| compound | symmetry | system | method | remark | result |
|---|---|---|---|---|---|
| (110)-oriented L10 NiPt surface | - | t<sub>film</sub> = 7.7 Å | DFT (PBE) | - | density of electronic states g(E) within roughly 0.2 eV on either side of the Fermi level 1.619 states/eV per atom; spin polarization near the Fermi level -54.77 %; maximum atom-resolved spin moment 0.835 Bohr magnetons |
| WMoSi<sub>4</sub> | - | thin (100)-oriented layer, thickness ≈ 9 Å, indexed as {110} in the underlying tetragonal cell | DFT (r2SCAN) | - | density of electronic states g(E) within roughly 0.2 eV on either side of the Fermi level 0.421 states/eV per atom |
| rammelsbergite (NiAs2) | Pnnm | (010) surface, 8.6 Å film | DFT (LDA) | - | density of electronic states g(E) within roughly 0.2 eV on either side of the Fermi level 0.485 states/eV per atom |
| Fe<sub>2</sub>Ni<sub>3</sub> | Immm | - | DFT (PBE) | - | density of electronic states g(E) within roughly 0.2 eV on either side of the Fermi level 0.870 states/eV per atom; spin polarization near the Fermi level -62.93 %; maximum atom-resolved spin moment 2.683 Bohr magnetons |
| (010)-oriented W<sub>3</sub>MoSi<sub>8</sub> surface | Cmmm | t<sub>film</sub> = 3.9 Å | PW91 | - | density of electronic states g(E) within roughly 0.2 eV on either side of the Fermi level 1.135 states/eV per atom |
| δ-WN | P-6m2 | (11-20) surface, 5.7 Å film | DFT (PBE) | doubtful | density of electronic states g(E) within roughly 0.2 eV on either side of the Fermi level 0.315 states/eV per atom |
| rutile VO2 | P42/mnm | (001) surface, 7.0 Å film | DFT (PBEsol) | - | density of electronic states g(E) within roughly 0.2 eV on either side of the Fermi level 0.472 states/eV per atom; spin polarization near the Fermi level 81.01 %; maximum atom-resolved spin moment 0.679 Bohr magnetons |
| AuCuSn2 | P-3m1 | (10-10) surface, 7.3 Å film | DFT (PBEsol) | doubtful | density of electronic states g(E) within roughly 0.2 eV on either side of the Fermi level 0.540 states/eV per atom |
| umangite (Cu<sub>3</sub>Se<sub>2</sub>) | - | - | rVV10 | - | density of electronic states g(E) within roughly 0.2 eV on either side of the Fermi level 0.817 states/eV per atom |
| Zr2Rh | I4/mcm | (101) surface, 10.5 Å film | DFT (PBEsol) | - | density of electronic states g(E) within roughly 0.2 eV on either side of the Fermi level 1.258 states/eV per atom |
| TiWGe2Si2 | F222 | (110) surface, 6.2 Å film | DFT (r2SCAN) | - | density of electronic states g(E) within roughly 0.2 eV on either side of the Fermi level 0.527 states/eV per atom |
| CoCu | R-3m | (11-20) surface, 6.2 Å film | PBE+rVV10L | - | density of electronic states g(E) within roughly 0.2 eV on either side of the Fermi level 1.048 states/eV per atom; spin polarization near the Fermi level -64.73 %; maximum atom-resolved spin moment 1.852 Bohr magnetons |
| TiVO<sub>4</sub> | Cmmm | - | DFT (PBEsol) | - | density of electronic states g(E) within roughly 0.2 eV on either side of the Fermi level 0.461 states/eV per atom; spin polarization near the Fermi level 97.37 %; maximum atom-resolved spin moment 0.735 Bohr magnetons |
| Pb<sub>3</sub>C<sub>2</sub>Ge | P3m1 | - | DFT (r2SCAN) | - | density of electronic states g(E) within roughly 0.2 eV on either side of the Fermi level 0.213 states/eV per atom |
| TiNbO4 | I-4m2 | (100) surface, 7.8 Å film | WC | - | density of electronic states g(E) within roughly 0.2 eV on either side of the Fermi level 0.184 states/eV per atom |
| Mn3Sn | - | (0001) film, about 8 Å thick, with Fe for the outermost Mn | DFT (PBE) | - | density of electronic states g(E) within roughly 0.2 eV on either side of the Fermi level 0.923 states/eV per atom; spin polarization near the Fermi level 8.16 %; maximum atom-resolved spin moment 2.091 Bohr magnetons |
| FeB-type HfSi | Pnma | (100) surface, 13.7 Å film | DFT (PBEsol) | - | density of electronic states g(E) within roughly 0.2 eV on either side of the Fermi level 0.491 states/eV per atom |
| Ba2SrSi6 | P-3m1 | (11-20) surface, 6.0 Å film | DFT (PBEsol) | doubtful | density of electronic states g(E) within roughly 0.2 eV on either side of the Fermi level 0.531 states/eV per atom |
| WTe2 | Pmn21 | sheet, 1 layer | DFT (LDA) | - | density of electronic states g(E) within roughly 0.2 eV on either side of the Fermi level 0.178 states/eV per atom |
| (11-20)-oriented TiTaC<sub>2</sub> surface | R-3m | t<sub>film</sub> = 4.6 Å | WC | - | density of electronic states g(E) within roughly 0.2 eV on either side of the Fermi level 0.555 states/eV per atom |
| (10-10)-oriented MnFeTe<sub>2</sub> surface | P-3m1 | t<sub>film</sub> = 14.1 Å | DFT (LDA) | - | density of electronic states g(E) within roughly 0.2 eV on either side of the Fermi level 0.813 states/eV per atom; spin polarization near the Fermi level -9.24 %; maximum atom-resolved spin moment 3.404 Bohr magnetons |
| (110)-oriented MnZn surface | Pm-3m | t<sub>film</sub> = 8.3 Å | DFT (PBEsol) | - | density of electronic states g(E) within roughly 0.2 eV on either side of the Fermi level 0.925 states/eV per atom; spin polarization near the Fermi level -59.07 %; maximum atom-resolved spin moment 3.305 Bohr magnetons |
| (0001)-oriented Pt<sub>2</sub>Ni surface | P-3m1 | t<sub>film</sub> = 19.4 Å | DFT (PBE) | - | density of electronic states g(E) within roughly 0.2 eV on either side of the Fermi level 1.387 states/eV per atom; spin polarization near the Fermi level -52.00 %; maximum atom-resolved spin moment 0.923 Bohr magnetons |
| (010)-oriented Zr<sub>2</sub>TiNbN<sub>4</sub> surface | C2/m | t<sub>film</sub> = 6.3 Å | DFT (PBE) | - | density of electronic states g(E) within roughly 0.2 eV on either side of the Fermi level 0.513 states/eV per atom |